Calculated properties

| Compound | System | Theory | Remark | Segregation energy relative to a substitutional site in bulk Cu (negative = favorable segregation) [eV] |
|---|---|---|---|---|
| Ga segregated at the Σ5 (310)[001] symmetric tilt grain boundary in fcc Cu | solute swapped for a Cu atom 2.1 Å from the plane of the boundary, one per 0.81 nm² of boundary area | r²SCAN | this method missed its lab check | -0.06 |